Simulation summary

amorphous 2:1:3 indium-gallium-zinc oxide, In atom (with a share of the trapped electrons; neighbours O at 2.21, 2.22, 2.23, 2.27 and 2.46 Å; nearest metal Ga at 3.02 Å; 5.73 Å from the defect) at an O vacancy holding one H (charge -1; as H on metal; the missing O was bonded to 2 In and 2 Zn; nearest metals Zn at 1.8 Å, Zn at 1.9 Å, In at 2.4 Å, In at 3.1 Å and Zn at 3.5 Å)
functional: r2SCAN meta-GGA
remark: a learned potential made the glass; the structure isn't a minimum in HSE06; it may ionize in a larger cell; metals trap two of the electrons, and in HSE06 such forms are almost never as stable as charge +1
excess s-electron population in the atomic sphere over that of the same atom in the absence of the defect: 0.07